## AlBN2 [Pmc2_1], +1% biaxial (001) strain at constant perpendicular cell length
r²SCANh results
calculated minimum vertical band gap: 5.856 eV

## Au3AgZn4 [R-3m]
MS-B86bl results
mean density of states in a window of roughly ±0.2 eV centred on EF: 0.236 states/eV per atom

## SnSeS4 [P2/m]
r²SCAN+rVV10 results
heat of formation: -0.17 eV/atom

## TiGe3C4 [P3m1]
PET-MAD-S 1.6 (machine-learned potential) results
minimum optical phonon frequency ω_min at the Γ point (imaginary modes negative): 106.8 cm-1

## InGa2AlAs4 [R3m]
r²SCAN results
V/N: 24.2 Å³ per atom

## Ga3BN2P2 [P-4m2]
PET-OMAD-S (machine-learned potential) results
heat of formation: -0.35 eV/atom

## Pb2SeTe [P4/nmm]
PET-OMat-S (machine-learned potential) results
minimum optical phonon frequency ω_min at the Γ point (imaginary modes negative): -38.99 cm-1

## Cu2AlSi2 [P-3m1]
OFR2 results
calculated energy band gap: 0.00 eV

## ScPdAg [Fmm2]
r²SCAN results
V/N: 17.7 Å³ per atom

## Mg2Pd2Sn [Immm]
LDA results
mean density of states in a window of roughly ±0.2 eV centred on EF: 0.400 states/eV per atom

## Ca2GeI6 [R-3m]
LDA results
V/N: 35.8 Å³ per atom

## Ti2Bi [I4/mmm]
HSE06 results
heat of formation: -0.19 eV/atom